DFT results

r2SCAN meta-GGA run on MoNi5(100) slab in Cmmm, no. 65, 7.1 Å film finished: surface energy per unit area = 2.67 J m⁻²
DFT (PBEsol) run on Mg3WN3 in Cmcm finished: formation enthalpy = -0.69 eV/atom
DFT (PBEsol) run on Sr2Ti2AsSbOF2 in I4mm, N substituting for O, 1 in 4 finished: energy of substitution = 2.25 eV
r2SCAN meta-GGA run on Rh3Zn2Al(010) slab in Cmmm, no. 65, 6.3 Å film finished: mean distance to the closest neighbouring atom = 2.546 Å, film thickness t from the outermost nuclear positions = 4.385 Å, smallest interatomic separation = 2.533 Å
HISS run on ScPt3Ga3(0001) slab in R-3, no. 148, 11.7 Å film (remark: doubtful: it includes the strain energy of another functional's geometry) finished: surface energy per unit area = 1.35 J m⁻²
DFT-LDA run on ordered Zr0.5Ti0.5O2(100) slab in P-421m, no. 113, 7.1 Å film finished: ionisation energy = 7.79 eV
MS-B86bl run on ordered Ti6ZnAl0.5Ga0.5 in Fm-3, no. 202 finished: electronic density of states near the Fermi level (within about 0.4 eV) = 1.134 states/eV per atom
HSE06 hybrid DFT run on ErSnGe in Cmcm, no. 63 finished: electronic density of states near the Fermi level (within about 0.2 eV) = 0.341 states/eV per atom, spin polarization near the Fermi level = -2.89 %, highest spin moment of any atom = 3.035 μ_B